{"compound": "Si₀.₅Ge₀.₅(100)-(2×1) with one H per dimer atom", "system": "etch step (*Ge)(*GeH)(*Si)SiH + H2O(g) + H2O(g) → (*Ge)(*GeH)(*Si)Si(OH) + H2(g) + H2O(g) (H2O replacing H, with a second H2O as the proton's relay), initial Si site coordination: 1 H at 1.49 Å + 1 Si at 2.36 Å + 2 Ge at 2.40/2.45 Å, A_cell = 1.22 nm²", "method": "rev-vdW-DF2//r²SCAN+rVV10", "remark": "r2SCAN+rVV10 missed its lab check on barriers; one random arrangement of the alloy", "activation energy Ea, referenced to the adsorbed state [eV]": 1.03, "saddle-point energy relative to the separated reactants [eV]": 0.48, "barrier for the reverse step, starting from the adsorbed products [eV]": 1.50, "largest cumulative energy rise from any state to a later one on the reaction and desorption pathway [eV]": 1.03}
{"compound": "p(2×1)-O/Mo(110) (0.5 ML, threefold hollow)", "system": "N atom (bonded to 2 C) of intact adsorbed 1,2,4-triazole, adsorption density 0.89 nm⁻²", "method": "r²SCAN on r²SCAN+rVV10 geometries", "atoms-in-molecules (AIM) charge on N in the ground state [e]": -1.24, "q_Bader(N) with the core hole (hole charge included) [e]": -1.15, "screening electrons gained by the adsorbate with the core hole (Bader count, which overstates charge transfer)": 0.59}
{"compound": "the aqueous equilibrium [BiCl2(H2O)6]⁺ + Cl⁻ ⇌ [BiCl3(H2O)3] + 3 H2O", "method": "ωB97M-V/SMD//B3LYP-D4 with 12 explicit outer waters", "remark": "this method missed its lab check; the method's mean absolute error on like measurements is 1.8 log units", "log10 of the association constant at 25 °C": 0.3, "ΔG°_rxn(25 °C) [kJ mol⁻¹]": -1.6}
{"compound": "free pair of neutral neon and copper atoms", "system": "lowest-energy electronic state found", "method": "scalar-relativistic r²SCAN", "highest occupied molecular orbital energy at a separation of 0.15 Å [eV]": -1.62, "highest occupied molecular orbital energy at a separation of 0.2 Å [eV]": -1.99, "highest occupied molecular orbital energy at a separation of 0.25 Å [eV]": -2.12, "highest occupied molecular orbital energy at a separation of 0.3 Å [eV]": -5.27, "highest occupied molecular orbital energy at a separation of 0.35 Å [eV]": -4.63, "highest occupied molecular orbital energy at a separation of 0.4 Å [eV]": -4.21}